## amorphous GaZnO_x (Ga/Zn = 1/5), O atom (bonded to 1 Ga and 2 Zn; 2.72 Å from the defect) at an O vacancy (charge 0; the missing O was bonded to 1 Ga and 3 Zn; nearest metals Zn at 1.4 Å, Zn at 1.8 Å, Zn at 1.9 Å, Ga at 3.0 Å and Zn at 3.4 Å)
LAK on r²SCAN geometries results
remark: such values missed their lab check; a learned potential made the glass; includes a lasting rearrangement of the glass
nuclear quadrupole coupling constant C_Q of ¹⁷O: 2.98 MHz

## amorphous InZnO_x (In/Zn = 2/1), O atom (bonded to 2 In and 2 Zn; 3.42 Å from the defect) at an O vacancy holding one H (charge -1; as H on metal; the missing O was bonded to 4 In; nearest metals In at 2.0 Å, In at 2.2 Å, In at 2.3 Å, In at 2.6 Å and Zn at 3.5 Å)
LAK on r²SCAN geometries results
remark: such values missed their lab check; a learned potential made the glass; it may ionize in a larger cell; metals trap two of the electrons, and in HSE06 such forms are almost never as stable as charge +1
nuclear quadrupole coupling constant C_Q of ¹⁷O: -2.12 MHz

## amorphous InGaO_x (In/Ga = 1/2), O atom (bonded to 1 In and 2 Ga at 1.86 to 2.13 Å), defect-free, quenched sample 4
r²SCAN with semicore states results
remark: such values missed their lab check; a learned potential made the glass; the sign means little, as η is near 1
nuclear quadrupole coupling constant C_Q of ¹⁷O: -3.57 MHz

## amorphous GaZnO_x (Ga/Zn = 5/1), O atom (bonded to 3 Ga; 3.68 Å from the defect) at an O vacancy holding two H (charge +2; as one H on metal and a hydroxyl; the missing O was bonded to 3 Ga; nearest metals Ga at 1.8 Å, Ga at 1.8 Å, Ga at 2.5 Å, Ga at 3.3 Å and Ga at 3.4 Å)
HSE06 on r²SCAN geometries results
remark: such values missed their lab check; a learned potential made the glass
nuclear quadrupole coupling constant C_Q of ¹⁷O: 5.51 MHz

## amorphous InGaO_x (In/Ga = 3/1), O atom (bonded to 2 In and 1 Ga; 3.36 Å from the defect) at interstitial H (charge -1; as a hydroxyl; nearest metals Ga at 2.3 Å, In at 2.6 Å, In at 2.8 Å, Ga at 3.0 Å and In at 3.3 Å)
r2SCAN meta-GGA results
remark: such values missed their lab check; a learned potential made the glass; the structure isn't a minimum in HSE06; it may ionize in a larger cell; metals trap two of the electrons, and in HSE06 such forms are almost never as stable as charge +1; includes a lasting rearrangement of the glass
nuclear quadrupole coupling constant C_Q of ¹⁷O: 6.40 MHz
quadrupolar asymmetry: 0.47

## amorphous In-Ga-Zn-O (In:Ga:Zn = 5:1:6), O atom (bonded to 1 In and 3 Zn; 2.96 Å from the defect) at an O vacancy with one H 3.7 Å away (charge -1; as H on metal; the missing O was bonded to 2 In and 2 Zn; the metals nearest to the vacant site are Zn at 1.8 Å, In at 2.0 Å, Zn at 2.3 Å, In at 2.7 Å and In at 3.4 Å)
HSE06 on r²SCAN geometries results
remark: such values missed their lab check; a learned potential made the glass; it may ionize in a larger cell; metals trap two of the electrons, and in HSE06 such forms are almost never as stable as charge +1; the sign means little, as η is near 1
nuclear quadrupole coupling constant C_Q of ¹⁷O: -2.54 MHz

## Ga$_2$O$_3$ in the amorphous state, O atom (bonded to 3 Ga at 1.82 to 1.94 Å), defect-free, quenched sample 5
LAK on r²SCAN geometries results
remark: such values missed their lab check; a learned potential made the glass
nuclear quadrupole coupling constant C_Q of ¹⁷O: 5.27 MHz

## amorphous GaZnO_x (Ga/Zn = 1/2), O atom (bonded to 2 Ga and 1 Zn; 2.52 Å from the defect) at an O vacancy (charge +2; the missing O was bonded to 1 Ga and 2 Zn; nearest metals Zn at 2.1 Å, Zn at 2.1 Å, Ga at 2.5 Å, Zn at 2.9 Å and Zn at 3.3 Å)
r2SCAN meta-GGA results
remark: such values missed their lab check; a learned potential made the glass; includes a lasting rearrangement of the glass
nuclear quadrupole coupling constant C_Q of ¹⁷O: 5.82 MHz
quadrupolar asymmetry: 0.29